DFT (r2SCAN) run on calcite-type AlBO3 in R-3c finished: mean linear thermal expansion coefficient at room temperature within the full quasi-harmonic approximation (r2SCAN) = 5.4 ppm/K, proportion of the positive part of the thermal expansion coefficient α at room temperature cancelled by phonons with Grüneisen parameter γ < 0, from the r2SCAN functional = 0.00 %, phonon thermal conductivity divided by linear expansion coefficient at room temperature from r2SCAN = 8.35 MW/m
DFT (r2SCAN) run on Pt₂ZnO₃ in No. 119 finished: mean linear thermal expansion coefficient at room temperature within the full quasi-harmonic approximation (r2SCAN) = 3.8 ppm/K, proportion of the positive part of the thermal expansion coefficient α at room temperature cancelled by phonons with Grüneisen parameter γ < 0, from the r2SCAN functional = 19 %, phonon thermal conductivity divided by linear expansion coefficient at room temperature from r2SCAN = 9.56 MW/m
DFT (r2SCAN) run on C15 HfCo2 in Fd-3m finished: mean linear thermal expansion coefficient at room temperature within the full quasi-harmonic approximation (r2SCAN) = 9.1 ppm/K, proportion of the positive part of the thermal expansion coefficient α at room temperature cancelled by phonons with Grüneisen parameter γ < 0, from the r2SCAN functional = 0.00 %
DFT (r2SCAN) run on MnCrSe2 in C2/m finished: mean linear thermal expansion coefficient at room temperature within the full quasi-harmonic approximation (r2SCAN) = 23.2 ppm/K, proportion of the positive part of the thermal expansion coefficient α at room temperature cancelled by phonons with Grüneisen parameter γ < 0, from the r2SCAN functional = 0.00 %
DFT (r2SCAN) run on Ga₂BeO₄ in No. 122 finished: mean linear thermal expansion coefficient at room temperature within the full quasi-harmonic approximation (r2SCAN) = 2.6 ppm/K, proportion of the positive part of the thermal expansion coefficient α at room temperature cancelled by phonons with Grüneisen parameter γ < 0, from the r2SCAN functional = 27 %
DFT (r2SCAN) run on AlB2-type uranium diboride finished: mean linear thermal expansion coefficient at room temperature within the full quasi-harmonic approximation (r2SCAN) = 5.3 ppm/K, proportion of the positive part of the thermal expansion coefficient α at room temperature cancelled by phonons with Grüneisen parameter γ < 0, from the r2SCAN functional = 0.00 %
DFT (r2SCAN) run on wurtzite zinc oxide in No. 186 finished: mean linear thermal expansion coefficient at room temperature within the full quasi-harmonic approximation (r2SCAN) = 4.2 ppm/K, proportion of the positive part of the thermal expansion coefficient α at room temperature cancelled by phonons with Grüneisen parameter γ < 0, from the r2SCAN functional = 28 % [measured: linear thermal expansion coefficient = 4 10⁻⁶/K (zincite)]
DFT (r2SCAN) run on ScSbO₄ in No. 14 finished: mean linear thermal expansion coefficient at room temperature within the full quasi-harmonic approximation (r2SCAN) = 3.9 ppm/K, proportion of the positive part of the thermal expansion coefficient α at room temperature cancelled by phonons with Grüneisen parameter γ < 0, from the r2SCAN functional = 2 %, phonon thermal conductivity divided by linear expansion coefficient at room temperature from r2SCAN = 5.62 MW/m